PBE0-D3(BJ)/SMD//B3LYP-D4 with 12 explicit outer waters run on [Ge(HO₂)(OH)₅]2- + H₂O₂ = [Ge(HO₂)₂(OH)₄]2- + H₂O (aqueous), ligand, in any protonation state: peroxide (remark: not checked against measurements, and ωB97M-V/SMD's mean absolute error on binding constants is 1.8 log units) finished: log Keq at 25 °C = 2.6
ωB97M-V/SMD//B3LYP-D4 with 12 explicit outer waters plus a DLPNO-CCSD(T) correction found without them run on addition of neutral C₂H₄O₂ to [MoO₂(OH)₂(H₂O)] yielding [MoO₂(C₂H₃O₂)(OH)(H₂O)₂] in aqueous medium, ligand, in any protonation state: acetate (remark: not checked against measurements, and ωB97M-V/SMD's mean absolute error on binding constants is 1.8 log units) finished: log Keq at 25 °C = 5.0
r2SCAN-D4/SMD//B3LYP-D4 with no outer waters run on the aqueous equilibrium [NbO(OH)4(H2O)]⁻ + C4H6O6 ⇌ [NbO(C4H4O6)(OH)2]⁻ + 3 H2O, ligand, in any protonation state: L-tartrate (remark: not checked against measurements, and ωB97M-V/SMD's mean absolute error on binding constants is 8.1 log units) finished: log Keq at 25 °C = 13.0
r2SCAN-D4/SMD//B3LYP-D4 with no outer waters run on the aqueous equilibrium [SbF(OH)2(H2O)] + HF ⇌ [SbF2(OH)(H2O)2] (remark: not checked against measurements, and ωB97M-V/SMD's mean absolute error on binding constants is 8.1 log units) finished: log Keq at 25 °C = 4.6
ωB97M-V/SMD//B3LYP-D4 with no outer waters run on reaction [TiO(OH)₄]²⁻ + C₂H₄O₂ ⇌ [TiO(C₂H₃O₂)(OH)₃(H₂O)]²⁻ in aqueous solution, ligand, in any protonation state: acetate (remark: not checked against measurements, and ωB97M-V/SMD's mean absolute error on binding constants is 8.1 log units) finished: log Keq at 25 °C = 4.8, standard free energy of reaction (ΔG°_r, 25 °C) = -27.6 kJ/mol
ωB97M-V/SMD//B3LYP-D4 with 12 explicit outer waters plus a DLPNO-CCSD(T) correction found without them run on reaction [WO₂(OH)₂(H₂O)₂] + C₂H₂O₄ ⇌ [WO(C₂O₄)(OH)₂(H₂O)] + 2 H₂O in aqueous solution, ligand, in any protonation state: oxalate (remark: not checked against measurements, and ωB97M-V/SMD's mean absolute error on binding constants is 1.8 log units; a species often fell apart among outer waters) finished: log Keq at 25 °C = 2.2
PBE0-D3(BJ)/SMD//B3LYP-D4 with 12 explicit outer waters run on the aqueous equilibrium [MoO3Cl]⁻ + Cl⁻ + H2O + H⁺ ⇌ [MoO2Cl2(OH)(H2O)]⁻ (remark: not checked against measurements, and ωB97M-V/SMD's mean absolute error on binding constants is 1.8 log units) finished: log Keq at 25 °C = -6.0
ωB97M-V/SMD//B3LYP-D4 with no outer waters run on aqueous speciation reaction [Si(OH)₄] + C₆H₈O₇ = [Si(C₆H₆O₇)(OH)₂(H₂O)] + H₂O, ligand, in any protonation state: citrate (remark: not checked against measurements, and ωB97M-V/SMD's mean absolute error on binding constants is 8.1 log units) finished: log Keq at 25 °C = -3.4, standard free energy of reaction (ΔG°_r, 25 °C) = 19.7 kJ/mol
ωB97M-V/SMD//B3LYP-D4 with 12 explicit outer waters run on the aqueous equilibrium [SiO(OH)3]⁻ + C6H5NO2 ⇌ [Si(C6H4NO2)(OH)4]⁻, ligand, in any protonation state: picolinate (remark: not checked against measurements, and ωB97M-V/SMD's mean absolute error on binding constants is 1.8 log units) finished: log Keq at 25 °C = -1.1, standard free energy of reaction (ΔG°_r, 25 °C) = 6.3 kJ/mol
PBE0-D3(BJ)/SMD//B3LYP-D4 with 12 explicit outer waters run on aqueous speciation reaction [B(OH)₃] + C₂H₂O₄ = [B(C₂O₄)(OH)(H₂O)] + H₂O, ligand, in any protonation state: oxalate (remark: not checked against measurements, and ωB97M-V/SMD's mean absolute error on binding constants is 1.8 log units; a species often fell apart among outer waters) finished: log Keq at 25 °C = 2.4
ωB97M-V/SMD//B3LYP-D4 with 12 explicit outer waters plus a DLPNO-CCSD(T) correction found without them run on [PtCl₂(OH)₂(H₂O)₂](aq) + H⁺(aq) + Cl⁻(aq) = [PtCl₃(OH)(H₂O)₂](aq) + H₂O (remark: not checked against measurements, and ωB97M-V/SMD's mean absolute error on binding constants is 1.8 log units) finished: log Keq at 25 °C = 6.8
ωB97M-V/SMD//B3LYP-D4 with no outer waters run on aqueous speciation reaction [B(OH)₃] + C₂H₅NO₂ = [B(C₂H₄NO₂)(OH)₂] + H₂O, ligand, in any protonation state: glycinate (remark: not checked against measurements, and ωB97M-V/SMD's mean absolute error on binding constants is 8.1 log units) finished: log Keq at 25 °C = -1.3, standard free energy of reaction (ΔG°_r, 25 °C) = 7.4 kJ/mol
r2SCAN-D4/SMD//B3LYP-D4 with 12 explicit outer waters run on reaction [Ti(OH)₄(H₂O)₂] + C₆H₅NO₂ ⇌ [Ti(C₆H₄NO₂)(OH)₃(H₂O)] + 2 H₂O in aqueous solution, ligand, in any protonation state: picolinate (remark: not checked against measurements, and ωB97M-V/SMD's mean absolute error on binding constants is 1.8 log units) finished: log Keq at 25 °C = 9.0
ωB97M-V/SMD//B3LYP-D4 with 12 explicit outer waters run on addition of neutral HF to [TaF₄(OH)(H₂O)] yielding [TaF₅(H₂O)₂] in aqueous medium (remark: not checked against measurements, and ωB97M-V/SMD's mean absolute error on binding constants is 1.8 log units) finished: log Keq at 25 °C = 0.3, standard free energy of reaction (ΔG°_r, 25 °C) = -2.0 kJ/mol
ωB97M-V/SMD//B3LYP-D4 with no outer waters run on reaction [NbO(OH)₃(H₂O)₂] + C₂H₈O₇P₂ ⇌ [NbO(C₂H₆O₇P₂)(OH)(H₂O)₂] + 2 H₂O in aqueous solution, ligand, in any protonation state: 1-hydroxyethane-1,1-diphosphonate (remark: not checked against measurements, and ωB97M-V/SMD's mean absolute error on binding constants is 8.1 log units) finished: log Keq at 25 °C = 13.8, standard free energy of reaction (ΔG°_r, 25 °C) = -78.9 kJ/mol
PBE0-D3(BJ)/SMD//B3LYP-D4 with 12 explicit outer waters run on aqueous speciation reaction [VO(OH)₃] + C₆H₆O₂ = [VO(C₆H₅O₂)(OH)₂] + H₂O, ligand, in any protonation state: catecholate (remark: not checked against measurements, and ωB97M-V/SMD's mean absolute error on binding constants is 1.8 log units) finished: log Keq at 25 °C = 0.7